Calculated properties

Within DFT-r2SCAN, Zr5Au3S (P63/mcm) is found to have a Zr 4d orbital occupancy per atom of 3.1, an occupied Zr 4d band centre relative to EF of -2.17 eV, an Au 5d orbital occupancy per atom of 9.5, an occupied Au 5d band centre relative to EF of -5.23 eV, a S 3p orbital occupancy per atom of 4.4 and an occupied S 3p band centre relative to EF of -5.86 eV.
F1 I6 Na4 Ni1 (#8) was studied in r2SCAN+U+rVV10, where its Ni 3d orbital occupancy per atom equals 8.4, its DOS-weighted average of E − E_VBM over occupied Ni 3d states equals -3.70 eV, its I 5p orbital occupancy per atom equals 5.5, its DOS-weighted average of E − E_VBM over occupied I 5p states equals -1.49 eV, its F 2p orbital occupancy per atom equals 5.8 and its DOS-weighted average of E − E_VBM over occupied F 2p states equals -3.38 eV.
Within DFT-r2SCAN, Au1 La1 Sn1 (#186) is found to have a La 5d orbital occupancy per atom of 2.1, an occupied La 5d band centre relative to EF of -2.88 eV, a La 4f orbital occupancy per atom of 0.2, an occupied La 4f band centre relative to EF of -2.23 eV, an Au 5d orbital occupancy per atom of 9.6 and an occupied Au 5d band centre relative to EF of -5.23 eV.
Within r2SCAN+rVV10, NaPbInTe3 (P21/m) is found to have a Te 5s orbital occupancy per atom of 1.8, a DOS-weighted average of E − E_VBM over occupied Te 5s states of -10.66 eV, a Te 5p orbital occupancy per atom of 4.5 and a DOS-weighted average of E − E_VBM over occupied Te 5p states of -2.04 eV.
Ag1 Bi1 Se2 (#164) was studied in r2SCAN+rVV10, where its Ag 4d orbital occupancy per atom equals 9.9, its DOS-weighted average of E − E_VBM over occupied Ag 4d states equals -3.67 eV, its Bi 6s orbital occupancy per atom equals 2.0, its DOS-weighted average of E − E_VBM over occupied Bi 6s states equals -10.57 eV, its Bi 6p orbital occupancy per atom equals 2.4 and its Se 4p orbital occupancy per atom equals 4.6.
Within DFT-r2SCAN, ordered Sc3In0.25Al0.75 (#123) is found to have a Sc 3d orbital occupancy per atom of 1.9, an occupied Sc 3d band centre relative to EF of -1.08 eV, an In 5s orbital occupancy per atom of 1.2, an occupied In 5s band centre relative to EF of -5.92 eV, an In 5p orbital occupancy per atom of 2.9 and an occupied In 5p band centre relative to EF of -1.94 eV.
Within r2SCAN+rVV10, In5Cl4F3 (C2/m) is found to have a F 2p orbital occupancy per atom of 5.6 and a DOS-weighted average of E − E_VBM over occupied F 2p states of -5.22 eV.
Within r2SCAN+rVV10, Au5Sb4 (I4/m) is found to have an Au 5d orbital occupancy per atom of 9.7, an occupied Au 5d band centre relative to EF of -4.54 eV, a Sb 5s orbital occupancy per atom of 1.8, an occupied Sb 5s band centre relative to EF of -9.47 eV, a Sb 5p orbital occupancy per atom of 3.4 and an occupied Sb 5p band centre relative to EF of -3.58 eV.